ReFe2Si3 (Cmmm), on the lattice of MnFe2Si3 by DFT-LDA -> net spin moment 0.00 Bohr magnetons per atom
Al2Mo2AgCu3 (P4mm) by SG4 -> calculated band gap 0.00 eV